Calculations on Ruddlesden–Popper bilayer strontium ruthenate in Ccce with r²SCAN yield a DOS-weighted average phonon frequency ω<sub>av</sub> of 291 cm-1, a Θ<sub>D</sub> from the first moment of the phonon DOS of 559 K, a maximum phonon gap width Δω<sub>max</sub> of 36 cm-1, a phonon zero-point energy E<sub>ZP</sub> of 54.2 meV per atom and a mass-specific isochoric heat capacity at 298 K of 0.429 J g⁻¹ K⁻¹.

Calculations on electron transport in K<sub>3</sub>BaCu<sub>7</sub>S<sub>6</sub> in C2/m with r2SCAN with spin–orbit coupling (remark: The undoped crystal's own electrons and holes change the coefficient by 10 μV/K or more up to 10¹⁹ per cm³ at 600 K and up to 10²⁰ at 900 K, and the second set's often at heavier doping and lower temperature too. Those values hang on the gap, and on giving electrons and holes the same relaxation time. r2SCAN usually makes a gap too narrow. HSE06 gives these bands a gap of 1.12 eV) yield a S (900 K, doping 1e+18 cm⁻³) of -111 μV K⁻¹, a S (900 K, doping 1e+19 cm⁻³) of -145 μV K⁻¹, a S (900 K, doping 1e+20 cm⁻³) of -174 μV K⁻¹ and a S (900 K, doping 1e+21 cm⁻³) of -42 μV K⁻¹.

With r²SCAN, we obtain for Na<sub>4</sub>CuAuAs<sub>2</sub> in C2/m (at 300 K) a κ<sub>L</sub> of 1.5 W m-1 K-1, a lattice contribution to thermal conductivity in the isotopically pure limit of 1.5 W m-1 K-1, a lattice thermal conductivity of a polycrystal with 100 nm grains of 1.2 W m-1 K-1, a lattice component of thermal diffusivity of 0.80 mm²/s, an isochoric heat capacity per unit volume of 1.86 MJ/(m³ K) and a specific-heat-weighted anharmonic phonon linewidth in percent of frequency of 3.3.

Calculations on HfTi<sub>5</sub>N<sub>5</sub> in C2/m with r²SCAN yield a vibrational contribution to the free energy at 50 K of 70 meV per atom, a vibrational contribution to the free energy at 100 K of 69 meV per atom, a vibrational contribution to the free energy at 200 K of 62 meV per atom, a vibrational contribution to the free energy at 298 K of 49 meV per atom, a vibrational contribution to the free energy at 600 K of -29 meV per atom and a vibrational contribution to the free energy at 1000 K of -187 meV per atom.

With r2SCAN+rVV10, we obtain for Tl<sub>2</sub>CO<sub>3</sub> (thallous carbonate) in C2/m (remark: without LO-TO splitting) a maximum zone-center phonon frequency (no LO-TO splitting) of 1415 cm-1.

Calculations on NaCuZrS<sub>3</sub> in Cmcm with HSE06 with spin–orbit coupling yield a thermopower S (undoped, a direction, 900 K) of -106 μV K⁻¹, an intrinsic Seebeck coefficient along the b axis at 900 K of -635 μV K⁻¹ and an intrinsic S<sub>cc</sub>(900 K) of 812 μV K⁻¹.

With r²SCAN, we obtain for Rb<sub>3</sub>Al<sub>2</sub>(PO<sub>4</sub>)<sub>3</sub> in Cmc2<sub>1</sub> an average on-site force constant of Rb of 35 N/m, an average on-site force constant of Al of 474 N/m, an average on-site force constant of P of 1049 N/m and an average on-site force constant of O of 369 N/m.

With r2SCAN+rVV10 and r2SCAN, we obtain for CaGa<sub>2</sub>Te<sub>4</sub> in Cccm a frequency of the strongest IR mode of 181 cm-1, an intensity of the strongest IR band of 428 km/mol, a total infrared intensity of 1673 km/mol and a max. polar LO freq. of 225 cm-1.